ωB97M-V//r2SCAN+rVV10 with a CCSD(T) cluster correction gives the reaction O-SiHMe(OEt)* + H2O → O-SiHMe(OH)* + EtOH (co-reactant's ligand exchange; following O-H* + SiHMe(OEt)2 → O-SiHMe(OEt)* + EtOH; the grafted Si is bonded to one O of the surface) on amorphous SiO₂ with 4.1 OH/nm² (surface cell area 1.45 nm²) (remark: r2SCAN+rVV10 missed its lab check on barriers; one patch of a glass that a learned potential made) an Ea from the adsorbed state of 1.09 eV, a TS energy vs. separated reactants of 0.66 eV and a reverse reaction barrier relative to the adsorbed product state of 0.80 eV.